Calculated properties

compound, method, activation barrier from the adsorbed reactant [eV]
decomposition step of surface-bound cyclic CCHCHCHCH to cyclic CCCHCHCH plus adsorbed H on Ir(100), RPBE//rev-vdW-DF2, 0.54